[optB88-vdW] TaWS3Te (space group P3m1): bulk modulus = 55 GPa
[r²SCAN+rVV10] Sc4AlN5 (space group C2/m), neutral N interstitial, 30-atom cell: calculated gap between filled and empty levels = 0.000 eV
[DFT-r2SCAN] NbAlN2(11-20) (space group P-3m1), 5.8 Å thick film: ionization energy = 3.53 eV
[optB88-vdW] cubic GaAs(110), 10.2 Å thick film (remark: doubtful: it includes the strain energy of another functional's geometry): surface energy = 0.72 J/m²; vs experimental value: surface energy = 0.87 J/m² ((110) face, fracture energy, fracture experiments)
[DFT-PBEsol] WMoSi4 (space group P4/mmm), (110) surface, 4.5 Å film: work function = 4.48 eV
[DFT-PBEsol] NbH (space group I4/mmm): volume = 9.8 Å³ per atom
[DFT-PBE] Ag (space group Fm-3m), (001) surface, 8.3 Å film: work function = 4.16 eV; vs experimental value: work function = 4.64 eV (fcc, single crystal, (001) face)
[DFT-PBE] Li2CuO2(010) (space group Immm), 5.5 Å thick film: work function = 3.13 eV